Computed values

Within WC, the (110) surface of K2BrI in P4/mmm (11.9 Å film) is found to have a surface energy γ of 0.16 J/m^2.